At the RPBE level, an isolated Rh adatom at the A-type step (square microfacet) of Au(111) (remark: the same calculation in r2SCAN+rVV10 missed its lab check on barriers; the adatom is metastable, as it's lower once it enters or rearranges the surface) shows an upper-terrace diffusion barrier (hopping) of 0.174 eV, an activation energy for adatom hopping along the foot of the step of 0.683 eV, a hopping barrier for interlayer transport down the step, measured from the upper-edge site of 0.556 eV, an Ehrlich-Schwoebel (ES) barrier, hopping mechanism, as descent saddle minus terrace saddle of 0.294 eV, a push-out barrier for step descent, from the upper edge of 0.016 eV and a saddle-point energy for step descent by exchange relative to the terrace-diffusion saddle point of -0.247 eV.

According to r2SCAN+rVV10, a single Nb adatom at a close-packed step on the Pt(100) surface (remark: this method missed its lab check on barriers; the adatom is metastable, as it's lower once it enters or rearranges the surface; the program warned about an electronic state) has an upper-terrace diffusion barrier (hopping) of 1.875 eV, a hopping barrier for interlayer transport down the step, measured from the upper-edge site of 2.070 eV, an Ehrlich-Schwoebel (ES) barrier, hopping mechanism, as descent saddle minus terrace saddle of 0.549 eV, a push-out barrier for step descent, from the upper edge of 0.211 eV and a saddle-point energy for step descent by exchange relative to the terrace-diffusion saddle point of -1.310 eV.

According to RPBE, a single Cu adatom at a close-packed step on the V(110) surface (remark: the same calculation in r2SCAN+rVV10 missed its lab check on barriers; the program warned about an electronic state) has an upper-terrace diffusion barrier (hopping) of 0.201 eV, a hopping barrier for interlayer transport down the step, measured from the upper-edge site of 0.659 eV and a push-out barrier for step descent, from the upper edge of 0.469 eV.

According to RPBE, an isolated Ru adatom at the A-type step (square microfacet) of Mg(0001) (remark: the same calculation in r2SCAN+rVV10 missed its lab check on barriers; the adatom is metastable, as it's lower once it enters or rearranges the surface; it may sink or react before it hops) has an upper-terrace diffusion barrier (hopping) of 0.093 eV, an activation energy for adatom hopping along the foot of the step of 0.759 eV, a push-out barrier for step descent, from the upper edge of 0.093 eV and a saddle-point energy for step descent by exchange relative to the terrace-diffusion saddle point of 0.000 eV.